With r2SCAN, we obtain for the (0001) face of Ca$_4$Bi$_2$O$_9$ [P-3c1, no. 165] a surface energy γ of 0.87 J m⁻².
With r2SCAN+rVV10, we obtain for the (0001) face of Bi$_4$GaTe$_7$ [P-3m1, no. 164] a surface energy γ of 0.16 J m⁻².
Calculations on the (105) surface of MgTi4Co5 [P4/mmm] with r2SCAN yield a surface energy γ of 2.21 J m⁻².
Calculations on the (01-11) surface of AgScSe2 [P3m1] with r2SCAN yield a surface energy γ of 0.37 J m⁻².
With r2SCAN+rVV10, we obtain for the (110) surface of Cu3InTe4 [P-4m2] a surface energy γ of 0.50 J m⁻².
With r2SCAN+rVV10, we obtain for the (100) face of manganese selenogallate [I-4, no. 82] a surface energy γ of 0.69 J m⁻².
With r2SCAN+U, we obtain for the (320) face of BeGeN$_2$ [Pna2$_1$, no. 33] (remark: may be polar) a surface energy γ of 2.36 J m⁻².
With PBEsol, we obtain for the (101) surface of CuGe2As3 [Cc] a surface energy γ of 0.68 J m⁻².
Calculations on the (11-20) face of tricalcium uranate [R-3, no. 148] (another termination) with r2SCAN yield a surface energy γ of 1.10 J m⁻².
With r2SCAN, we obtain for the (210) face of Ba$_2$CuO$_2$I [P2$_1$/m, no. 11] a surface energy γ of 0.35 J m⁻².
Calculations on the (010) face of Zr$_3$ZnN [Cmcm, no. 63] with r2SCAN yield a surface energy γ of 1.76 J m⁻².
Calculations on Fe5DyB2 (121) [Immm] with r2SCAN yield a surface energy γ of 2.34 J m⁻².
Calculations on the (10-11) face of KNaSO$_4$ [P3m1, no. 156] with r2SCAN+rVV10 yield a surface energy γ of 0.50 J m⁻².
Calculations on the (103) face of Nb$_2$Pd [I4/mmm, no. 139] with r2SCAN yield a surface energy γ of 1.89 J m⁻².
Calculations on the (110) surface of Mg3CdS4 [P-43m] with r2SCAN+rVV10 yield a surface energy γ of 0.73 J m⁻².
Calculations on the (131) face of Cs$_2$Cr$_3$Te$_6$ [C2/m, no. 12] with r2SCAN yield a surface energy γ of 0.26 J m⁻².
With r2SCAN+rVV10, we obtain for the (001) face of TaW$_2$ [Fmmm, no. 69] a surface energy γ of 3.56 J m⁻².
Calculations on the (110) surface of Ag3AuTe2 [I4132] with r2SCAN+rVV10 yield a surface energy γ of 0.46 J m⁻².
With r2SCAN, we obtain for the (310) surface of Zr3Hg [Pm-3n] a surface energy γ of 1.90 J m⁻².
With r2SCAN, we obtain for the (310) face of A15 Nb$_3$Au a surface energy γ of 2.39 J m⁻².
Calculations on the (110) face of wurtzite-stannite Cu$_2$MgSiS$_4$ with r2SCAN+U yield a surface energy γ of 0.40 J m⁻².
With r2SCAN+U, we obtain for the (310) surface of MnSn2O6 [Pbcn] a surface energy γ of 1.41 J m⁻².
With r2SCAN, we obtain for the (100) surface of CuAu-ordered GaAlAs2 [P-4m2] a surface energy γ of 0.79 J m⁻².
With r2SCAN, we obtain for the (11-2) face of HgCrTeO$_6$ [C2/c, no. 15] a surface energy γ of 0.52 J m⁻².